DFT results

When the Ba-Sr-Mg-Ag compound BaSrMg4Ag6 (space group P6/mmm) (+4.5% biaxial strain in the (10-10) plane) is calculated with DFT-r2SCAN, the density of states within about 0.4 eV of the Fermi level is 0.451 states/eV per atom and the mean in-plane stress, positive in tension is 3.498 GPa. We ran AM05 on the titanium zirconium vanadium carbide Ti4ZrV3C4 (space group R3m) and found that its density of states within about 0.4 eV of the Fermi level is 0.808 states/eV per atom. When GeO4PbZn (space group Pmc21) is calculated with DFT-r2SCAN, the density of states within about 0.4 eV of the Fermi level is 0.139 states/eV per atom. When La2Cr4Si3GeC2 (space group I4mm) is calculated with LDA+SOC, the density of states within about 0.4 eV of the Fermi level is 0.914 states/eV per atom, the largest spin moment on one atom is 0.152 μB and the largest orbital moment on one atom, in size is 0.001 μB.